DFT results

At the r2SCAN+rVV10 level, Sb$_2$XeF$_{16}$ (space group P$\bar{1}$, No. 2) shows an average Sb Bader charge of 3.39 e, an average Xe Bader charge of 3.46 e and an average F Bader charge of -0.64 e.
According to DFT (r2SCAN), Sc$_5$RuGa$_2$ (space group Pbam, No. 55) has an absorptive part of the interband relative permittivity at 3 eV of 15 and an absorptive part of the interband relative permittivity at 5 eV of 8.6.